Computed values

| Formula | System | Functional | Remark | Log10 of the rate of crossing the barrier in s⁻¹ (from the gas at 1 Torr, per free site, 300 °C) | Log10 of the rate of crossing the barrier in s⁻¹ (from the gas at 1 Torr, per free site, 400 °C) | Log10 of the rate constant of crossing the barrier in s⁻¹ (from the adsorbed state, 100 °C) | Log10 of the rate constant of crossing the barrier in s⁻¹ (from the adsorbed state, 200 °C) | Log10 of the rate constant of crossing the barrier in s⁻¹ (from the adsorbed state, 300 °C) | Log10 of the rate constant of crossing the barrier in s⁻¹ (from the adsorbed state, 400 °C) |
|---|---|---|---|---|---|---|---|---|---|
| (101) surface of α-cristobalite SiO₂ with 4.9 Q³ silanols per nm² | reaction La-O-H* + InMe3 → La-O-InMe2* + CH4 (next cycle's ligand exchange; following O-H* + LaCp3 → O-La(C5H5)2* + CpH and then O-La(C5H5)2* + H2O → O-La(C5H5)(OH)* + CpH and then O-La(C5H5)(OH)* + H2O → O-La(OH)2* + CpH; the grafted La is bonded to two O and two OH of the surface), 1.63 nm² supercell | transition-state theory on HSE06-D3(BJ)//r2SCAN+rVV10 | r2SCAN+rVV10 missed its lab check on barriers; a higher saddle may lie on the way; the reference surface relaxed to a lower form; the starting fragment isn't quite the equation's | 2.5 | 2.2 | 0.2 | 2.6 | 4.1 | 5.2 |